First-principles data

Formula	Case	Functional	Isotropic ¹⁴N hfcc [MHz]	¹⁴N anisotropic hyperfine constant b (A∥ = a + 2b) [MHz]	¹⁴N nuclear quadrupole coupling constant [MHz]	Local spin population from Voronoi analysis [electrons]
AlN (aluminium nitride)	Ti on the Al site, charge 0, spin 1/2, about Cs symmetry, nucleus: N with 3 Al at 1.86 to 1.88 Å and 1 Ti at 2.00 Å, 2.0 Å from the atom with the most spin, mean of 2 alike	DD-PBE0 on HSE06 geometries	-2.44	1.06	-0.60	0.020